Simulation summary

| formula | space group | theory | electronic density of states at the Fermi level N(EF) [states/eV per atom] | average vF [10⁵ m/s] |
|---|---|---|---|---|
| AlCuIr | P3m1, #156 | DFT (PBE) | 0.404 | 5.655 |